According to PBEsol, a (110)-oriented La$_3$Zn$_2$ surface in I4/mmm (7.9-Å-thick slab) has a work function of 3.05 eV.
According to r²SCAN-L, a (001)-oriented Ti$_2$Rh surface in I4/mmm (9.7-Å-thick slab) has a work function of 4.10 eV.
According to r2SCAN, a (001)-oriented NbPtGe surface in Pnma (7.5-Å-thick slab) has a work function of 4.46 eV.
According to rev-vdW-DF2, a sheet of monoclinic NbWTe4 in No. 8 (2L) has a work function of 5.19 eV.
At the r²SCAN+SOC level, a (10-10)-oriented Zr$_2$NiP$_2$ surface in P6$_3$/mmc (9.7-Å-thick slab) shows a work function of 3.72 eV.
According to r2SCAN, a (10-10)-oriented La$_3$RhAl$_3$Ge$_2$ surface in P-62m (12.5-Å-thick slab) has a work function of 2.56 eV.
At the r²SCAN+rVV10 level, the (11-20) surface of Y2Ni2Te in P-6m2 (4.0 Å film) shows a work function of 3.87 eV.
At the r²SCAN+SOC level, a (010)-oriented ZrAuAl$_2$ surface in Cmcm (15.3-Å-thick slab) shows a work function of 3.74 eV.
At the OFR2 level, an isolated sheet of CoRe$_2$O$_8$ in P-3m1 (2L) shows a work function of 6.61 eV.
According to r²SCAN+D3(BJ), a (110)-oriented Pd$_7$SnP$_2$ surface in Fmmm (4.0-Å-thick slab) has a work function of 4.66 eV.
At the PBEsol level, a (110)-oriented V$_2$MoFe surface in Fm-3m (4.1-Å-thick slab) shows a work function of 4.52 eV.
According to TM, an isolated sheet of Hf$_3$S$_2$SeTe$_3$ in Cm (2L) has a work function of 4.84 eV.
At the r2SCAN level, a (100)-oriented Ca$_2$CuFeO$_3$Se surface in P4/nmm (7.6-Å-thick slab) shows a work function of 3.64 eV.
According to optB88-vdW, a (010)-oriented Ti$_5$WGe$_2$Si$_2$ surface in Cmmm (4.4-Å-thick slab) has a work function of 3.87 eV.
At the r²SCAN+SOC level, a (11-20)-oriented LaPtPdIn surface in P-6m2 (4.6-Å-thick slab) shows a work function of 3.44 eV.
At the LDA level, a (101)-oriented Zr$_2$TiZn$_3$ surface in P4/mmm (6.1-Å-thick slab) shows a work function of 4.04 eV.